Computed values

Formula; Symmetry; Functional; Volume per atom [Å³ per atom]
LaRhSi2; Cmcm, orthorhombic; DFT-PBEsol; 19